Computed values

At the HSE06 + transition-state theory with a kT/h prefactor level, a three-coordinate Ge site (all three neighbors Si) close to the interface in SiO2-covered unstrained Si0.75Ge0.25(001) (0.5 Å into the Si0.75Ge0.25 from interface 2, total charge 0, reaction: Ge• + H2O → Ge-OH + H) (remark: one path at one site in one model; the released atom ends up bonded, not free; the products have a lower arrangement; not checked against measurements) shows a zero-point-corrected log10 of the reverse reaction rate in s⁻¹ at 125 °C of 6.9 and a zero-point-corrected log10 of the reverse reaction rate in s⁻¹ at 400 °C of 9.6.